DFT results

formula; case; method; remark; areal density of contacts from the film's Sc to the electrode's Mo [per nm²]; shortest length of contacts from the film's Sc to the electrode's Mo [Å]; mean length of contacts from the film's Sc to the electrode's Mo [Å]
short-circuited Mo(110)/wurtzite Al₀.₆₇Sc₀.₃₃N(0001)/Mo(110) capacitor; 8 cation planes thick, ordered alloy with zigzag chains of the rarer cation, bcc Mo strained to fit the film, abrupt single-domain model, with Nb in place of the metal of the electrode's first plane at its top interface, polarized toward the top interface, at the interface that the polarization points away from; r²SCAN+rVV10; not checked against measurements; 15.7; 2.75; 3.28